Simulation summary

Compound & Space group & Theory & Remark & Mixing energy relative to Pt$_3$Ge and Pt$_3$Si in the I4/mcm structure [meV/atom] \\
\hline
Pt$_{12}$SiGe$_3$ & P$\bar{4}$2m, no. 111 & HSE06 & doubtful: the cell and its end members may not have kept one structure & 2.767 \\